According to DFT-r2SCAN, KAgSeO4 (P31c) has a volume of 17.8 Å³/atom.
According to r2SCAN+rVV10, Cs2NaTlBi2 (Ibam) has a volume of 41.3 Å³/atom.